| compound | space group | theory | remark | result |
|---|---|---|---|---|
| LaSbS₃ | No. 19 | HSE06 hybrid DFT | - | calculated lowest direct bandgap 2.53 eV; calculated SOC-corrected band gap 2.01 eV |
| InSiTe₃ | No. 162 | HSE06+D3 | - | calculated lowest direct bandgap 1.25 eV; calculated SOC-corrected band gap 0.64 eV; ρ 6.01 g/cm³; energy relative to competing phases -61 meV per atom |
| ZnGaAsS | R3m | HSE06 hybrid DFT | - | calculated lowest direct bandgap 1.98 eV |
| DyAsTe | No. 62 | HSE06 hybrid DFT | 4f levels left out | calculated lowest direct bandgap 0.66 eV; calculated SOC-corrected band gap 0.55 eV |
| MgAl₂SiN₄ | No. 31 | HSE06 hybrid DFT | - | calculated lowest direct bandgap 5.82 eV |
| LiMn(CO3)2 | P-1 | HSE06 hybrid DFT | - | calculated lowest direct bandgap 3.12 eV |
| CdSnSbP | No. 24 | HSE06 hybrid DFT | - | calculated lowest direct bandgap 0.38 eV; calculated SOC-corrected band gap 0.22 eV |
| α-NaFeO2 | R-3m | r²SCAN+U | - | calculated lowest direct bandgap 2.07 eV |